Computed values

At the r2SCAN+rVV10 level, the reaction RuO4 → RuO4* (in which the surface's Si-N bond parts) at a full inhibitor layer of acetylacetone (enol) (bound by Hacac + NH2* → C5H7O2* + NH3; 3.4 per nm²) on amorphous Si$_3$N$_4$ with surface densities of 4.3 NH$_2$ and 4.3 NH per nm² (1.16 nm² surface unit cell) (remark: not checked against measurements; from a constrained structure, not a true saddle; its edge-sharing tetrahedra may be unusually reactive; one patch of a glass that a learned potential made; the slab has a lower form) shows a transition-state energy relative to the separated reactants of 2.25 eV, a reaction barrier from the adsorbed state of 2.74 eV and a ΔE$_{TS}$ = E$_{TS}$(with inhibitor) − E$_{TS}$(without inhibitor), best site on each surface of 1.85 eV.
At the r2SCAN+rVV10 level, the reaction Ru(tmm)(CO)3 → Ru(CO)3* + tmm* (Ru(tmm)(CO)3 = tricarbonyl(trimethylenemethane)ruthenium) at a full inhibitor layer of butanethiol (bound by BuSH → C4H9S* + H*; 5.1 per nm²) on clean TiSi$_2$(001) with the C54 structure (1.57 nm² surface unit cell) (remark: not checked against measurements; a surface atom is drawn up, over an unknown barrier; from a constrained structure, not a true saddle; its electronic state is in doubt; other bonds change too; the slab has a lower form) shows a transition-state energy relative to the separated reactants of 3.30 eV, a reaction barrier from the adsorbed state of 3.73 eV and a ΔE$_{TS}$ = E$_{TS}$(with inhibitor) − E$_{TS}$(without inhibitor), best site on each surface of 6.01 eV.
At the rev-vdW-DF2//r2SCAN+rVV10 level, the reaction [C2H5O]* + HfI4 → I* + [C2H5O]HfI3 at a full inhibitor layer of ethanol (bound by EtOH → C2H5O* + ½ H2; 6.7 per nm²) on clean tungsten (110) surface (1.48 nm² surface unit cell) (remark: not checked against measurements; a lower path may exist; from a constrained structure, not a true saddle) shows a transition-state energy relative to the separated reactants of 0.29 eV and a reaction barrier from the adsorbed state of 0.82 eV.
At the rev-vdW-DF2//r2SCAN+rVV10 level, the reaction HfCp(NMe2)3 → Hf(C5H5)(NMe2)2* + NMe2* (HfCp(NMe2)3 = (cyclopentadienyl)tris(dimethylamido)hafnium) at a full inhibitor layer of methanethiol (bound by MeSH → CH3S* + ½ H2; 6.1 per nm²), less one molecule per cell, on clean copper (111) surface (1.48 nm² surface unit cell) (remark: not checked against measurements; an unconfirmed saddle; the inhibitors move aside, over an unknown barrier) shows a transition-state energy relative to the separated reactants of 0.79 eV, a reaction barrier from the adsorbed state of 1.55 eV and a ΔE$_{TS}$ = E$_{TS}$(with inhibitor) − E$_{TS}$(without inhibitor), best site on each surface of 0.98 eV.